Formula	Symmetry	Functional	Formation energy [eV atom⁻¹]
Sc4IrAg	F-43m	r2SCAN	-0.5
K4Rh3IrO8	R-3m	r2SCAN	-1.2
ScTaPt4	C2/m	r2SCAN	-0.9
HfCuZnSn	Pmmm	r2SCAN	-0.2
Zr2Ru5GaSi2	P4/mbm	r2SCAN	-0.7
CsV5Se8	C2/m	r2SCAN	-1.1
La2AlGe2	C2/c	r2SCAN	-0.8
Sr2Ni15Cu2	R-3m	r2SCAN	0.0
Ag3Cr(PO4)2	C2/m	r2SCAN+U	-1.8
Ti3TaSe8	R-3m	r2SCAN+rVV10	-1.2
Cs2PtI4	I4/mmm	r2SCAN+rVV10	-1.1
Zr3TaC4	Cmmm	r2SCAN	-1.0
Ca2InCl5	Cmcm	r2SCAN+rVV10	-2.3
YMg14Cu	Amm2	r2SCAN	0.0
Rb3CePm2Se6	C2/m	r2SCAN+rVV10	-2.0
Mg2Ni3Cu	R-3m	r2SCAN	-0.1
Ba8IrPt2Ag	P2/m	r2SCAN	-0.5
ordered RhSb0.5As0.5	Pmc2_1	r2SCAN	-0.5
Ba3EuIr2O9	C2/c	r2SCAN	-2.2
La3Rh2Zn9	Immm	r2SCAN	-0.4
Pt15Zn4Sn	P4/mmm	r2SCAN	-0.4
Ba6PdPtIn	P312	r2SCAN	-0.5
Li2ZnN2H2	Pbcn	r2SCAN	-0.5
Pd3Bi2P	Cmcm	r2SCAN	-0.3